First-principles data

[r2SCAN+rVV10] orthorhombic BrCl₃MgRb₂ in #71: mh* along b = 0.96 m₀, m*h,a = 1.2 m₀
[r2SCAN+rVV10] rhombohedral Br₈CaRb₃Tl₃ in #166: occupation n_4p per Rb atom = 6.0, Rb 4p-band center vs. VBM (occupied states) = -9.50 eV, occupation n_6s per Tl atom = 2.0, Tl 6s-band center vs. VBM (occupied states) = -3.25 eV, occupation n_6p per Tl atom = 0.8, occupation n_4p per Br atom = 5.6
[r2SCAN+rVV10] C5H7NO in P21/c: occupation n_2p per N atom = 4.0, N 2p-band center vs. VBM (occupied states) = -5.65 eV
[r2SCAN] cubic AuCo₂Se₄ in #227: density of states at the Fermi energy including spin-orbit interaction = 0.41 per eV per atom
[r2SCAN+rVV10] tetragonal BaBi₂Sc₂ in #139: reflectance at a wavelength of 450 nm = 34 %, reflectance at a wavelength of 550 nm = 37 %, reflectance at a wavelength of 633 nm = 38 %, reflectance at a wavelength of 650 nm = 37 %
[r2SCAN] monoclinic HfP₄Sc₂Y in #10: density of states at the Fermi energy including spin-orbit interaction = 0.20 per eV per atom, cohesive energy Ec including the spin-orbit interaction = 5.62 eV/atom
[r2SCAN] hexagonal FeMn₄N₂Zn in #187: mean atomic volume = 11.4 Å^3/atom
[r2SCAN] cubic Ge₆Pd₂₀Y₃ in #225: ⟨V_Bader⟩(Y) = 14.7 Å3, ⟨V_Bader⟩(Pd) = 18.0 Å3, ⟨V_Bader⟩(Ge) = 12.2 Å3
[r2SCAN] trigonal NbTa₃V₈ in #156: mean atomic volume = 14.9 Å^3/atom
[r2SCAN+U shifted to the HSE06 gap] triclinic CaMoO₆Sc₂ in #1: long-wavelength refractive index = 2.12, electronic part of the relative permittivity (εel) = 4.50, refractive index at a wavelength of 589 nm = 2.23, Δn(λ → ∞) = 0.111, birefringence at 589 nm = 0.163, lowest photon energy with direct absorption coefficient α_dir ≥ 1 μm⁻¹ = 2.17 eV
[r2SCAN] monoclinic Ca₃Ge₄In₂ in #12: reflectance at a wavelength of 450 nm = 55 %, reflectance at a wavelength of 550 nm = 52 %, reflectance at a wavelength of 633 nm = 55 %, reflectance at a wavelength of 650 nm = 55 %
[r2SCAN with spin–orbit coupling] orthorhombic CdCl₅K₂Rb in #71: bandgap (r2SCAN, SOC included) = 4.31 eV